Calculated properties

Crystal	Space group	System	Functional	Lowest plasmon energy (best-conducting or mean polarization) [eV]
PbHgPd2	Fm-3m	-	r2SCAN, for the best-conducting or the mean polarisation	10.65
InSr2	I4/mmm	wavelength: 555, thickness: 10	PBEsol, for the best-conducting or the mean polarisation	9.07